| compound | symmetry | system | functional | volume [Å³ per atom] |
|---|---|---|---|---|
| tetragonal AgMn2InTe4 | I-42m | biaxial ε_∥ = -0.75%, (001) plane | r2SCAN | 32.5 |
| rhombohedral In4AlN5 | R3m | - | GFN1-xTB (tight binding) | 16.4 |
| trigonal RbCdInBr6 | P312 | - | r²SCAN+D3(BJ)-ATM | 35.9 |
| InGaAl2N4 | P-42m | +2.4% biaxial strain in the (110) plane | PET-OMat-S (machine-learned potential) | 12.6 |